Simulation summary

Crystal & Space group & Functional & Remark & Result \\
\hline
tetragonal NiGeTeO$_{6}$ & P4$_{2}$nm & r2SCAN+U & - & enthalpy of formation -1.46 eV per atom \\
monoclinic SnLa$_{2}$Te (001) & C2/c & r2SCAN & - & H$_{2}$ adsorption energy ΔE$_{ads}$ in the molecular state from r2SCAN -0.16 eV \\
orthorhombic HfSc$_{2}$Se$_{4}$ (201) & Cmmm & PBEsol & - & surface formation energy 0.48 J/m^2 \\
monoclinic GdTl$_{3}$I$_{6}$ & P2$_{1}$/c & r2SCAN & - & V/N 43.9 A^3/atom \\
cubic AgCoHf$_{4}$ & F$\bar{4}$3m & r2SCAN & the magnetic order is undecided & site magnetic moment (max.) 0.08 μB; saturation magnetization 0.02 T; unsigned degree of spin polarisation at E$_{F}$ 24 %; min(E$_{non}$-FM) − E$_{FM}$ 1 meV per magnetic atom \\
C40 VGe$_{2}$ & - & r2SCAN & - & ρ 7.52 g/cm3; energy above the convex hull of competing phases 95 meV/atom; cohesive energy per atom 4.27 eV per atom; N(E$_{F}$) 0.38 per eV per atom \\
orthorhombic TaPdBa$_{4}$O$_{8}$ & Cmmm & HSE06 & - & calculated bandgap energy 2.36 eV \\
monoclinic Cu$_{15}$AgSr$_{8}$O$_{16}$ & C2/m & HSE06 & - & enthalpy of formation -1.42 eV per atom \\